Computed values

When the etch step (*Si)SiHF2 + HF(g) + H2O(g) → *SiH + H2O(g) + SiHF3(g) (HF breaking the last Si-Si back bond, with H2O as the proton's relay) on Si(111), with one H on each top Si atom (1.15 nm² cell) is calculated with r2SCAN+rVV10, the new silicon–hydrogen bond length in the product is 1.50 Å. We ran r2SCAN+rVV10 on the etch step H(g) → H (on the site's own Si), with the surface's Ge-Si (the named bond) parted (the first reaction of H• near the Si-Ge back bond of (*Ge)2SiH2; once the site has reacted with 1 H2) on H-terminated Si0.5Ge0.5(100)-(2×1) surface with one H per dimer atom (bonded neighbors of one Si in the initial state: H (1.49 Å), H (1.49 Å), Ge (2.38 Å), Ge (2.38 Å), lateral cell area 1.22 nm²) (remark: one random arrangement of the alloy) and found that its new silicon–hydrogen bond length in the product is 1.49 Å.